Calculated properties

TaWC2 in P4/mmm, no. 123, +0.75% biaxial strain parallel to (001) / PBEsol / lattice constant a: 3.126 Å / lattice constant c: 4.397 Å / density: 15.03 g/cm³ / mean distance to the nearest neighbour: 2.199 Å / shortest distance from Ta to its first shell of neighbours: 2.199 Å / longest distance from Ta to its first shell of neighbours: 2.210 Å
HfZrN in Cmmm, no. 65, -1% uniaxial strain parallel to [010] / r²SCAN / volume: 15.7 Å³ per atom
InBr3, sheet / PBEsol / energy of formation: -1.01 eV per atom
HfVSe2Te2, sheet, in the HfTaSe2Te2 lattice / PBEsol / net moment: 0.23 μB per atom
TaNbW2 in C2/m, C2/m order with 67% unlike pairs / PET-OMAD-S (machine-learned potential) / shear modulus (Hill average): 69.05 GPa / Young's modulus (Hill average): 187.7 GPa / highest zone-centre vibration of the computed cell: 230.2 cm⁻¹ / energy relative to the P2/m order: -7.013 meV/atom / Poisson's ratio (Hill average): 0.359 / longitudinal speed of sound in a polycrystal: 4.417 km/s
Sn2GeTe3 in P-3m1, no. 164 / PBE / energy of formation: -0.21 eV per atom
zinc-blende GaBi in F-43m / r²SCAN / volume: 32.1 Å³ per atom
SnS, sheet, on the lattice of SnSe / HSE06@PBE / computed band gap: 2.13 eV
cadmium selenide in F-43m, no. 216, in the CdS lattice / PET-OMAD-S (machine-learned potential) / bulk modulus: 92 GPa [expt.: unstrained CdSe (P63mc): bulk modulus = 53 GPa]
TaNbO5 in P2/m, no. 10 / r²SCAN / computed smallest direct gap: 3.164 eV
Ti3V2N5 in R-3m, +3% uniaxial strain along [0001] / r²SCAN / lattice constant a: 2.942 Å / lattice constant c: 37.21 Å / density: 5.635 g/cm³ / mean distance to the nearest neighbour: 2.099 Å / shortest distance from N to its first shell of neighbours: 2.092 Å / longest distance from N to its first shell of neighbours: 2.123 Å
Al2PSb in R3m, no. 160, P = 8 GPa / r²SCAN+SOC / computed band gap: 0.27 eV